Simulation summary

Calculations on wurtzite AlN in P63mc with revPBE+D3(BJ) yield a hole conductivity effective mass (directional harmonic mean) of 0.636 m_e.

Calculations on PtPdMg₂ in C2/m with PET-OMAD-S (machine-learned potential) yield a bulk modulus B_0 of 114 GPa.